Simulation summary

| Formula | Symmetry | Functional | Result |
|---|---|---|---|
| NiLu₂BaO₅ | Immm | r²SCAN | enthalpy of formation -3.03 eV/atom |
| AgCsPO₄ | Cmme | r²SCAN | maximum atomic magnetic moment μ_max 0.37 μB; magnetic polarization J 0.00 T; energy of the lowest non-ferromagnetic order relative to the ferromagnetic state -56 meV per magnetic atom |